Calculated properties

Compound; Space group; System; Method; Calculated Eg [eV]; lab value
BaCa4Te5; R-3m; -; HSE06; 2.10; -
Y2HfS5; No. 55; -; HSE06; 1.17; -
HfCuSb2; No. 122; -; HSE06+D3; 0.00; -
Mn2FeRh3Sb2; No. 115; -; r2SCAN; 0.00; -
Ba3La4O9; No. 146; -; HSE06; 4.40; -
ZnHfTeO6; P312; -; DD-r2SCANH with spin-orbit coupling; 4.70; -
Mg24HgZn7O32; No. 123; -; HSE06; 2.56; -
niobium; -; no spin; r2SCAN; 0.00; Nb (Im-3m): band gap 0 eV (a metal, no gap)